Calculated properties

With r2SCAN on r2SCAN+rVV10 geometries, we obtain for a surface Ru atom (bonded to 9 Ru, and to N of the adsorbate; 1.1 Å below the adsorbate-free surface's top heavy atom) beside intact adsorbed HNMe2 on 0.25 ML O(hcp)/Ru(0001)-(2×2) (coverage 0.99 × 10¹⁴ cm⁻²) a Bader charge of Ru (ground state) of 0.12 e and a Bader charge of Ru (with the core hole, counting its charge) of -0.17 e.
With r2SCAN on r2SCAN+rVV10 geometries, we obtain for a surface Ru atom (bonded to 6 Al and 4 Ru, and to Si of the adsorbate; level with the adsorbate-free surface's top heavy atom) beside reacted SiF4 (split into F3Si (on Ru) and F (on Al and Ru)) on clean (110) surface of RuAl (coverage 1.00 × 10¹⁴ cm⁻²) (remark: other products may be lower) a Bader charge of Ru (ground state) of -2.04 e and a Bader charge of Ru (with the core hole, counting its charge) of -1.94 e.
With DFT-r2SCAN, we obtain for Ru on Al's site in Ti2AlN (space group P63/mmc) a Bader charge of Ru of -2.31 e, a magnetic moment of Ru of 0.0 μB, a relaxation volume of -1.9 Å³, a shortest Ru-Ti distance of 2.80 Å and a shortest Ru-Al distance of 2.88 Å.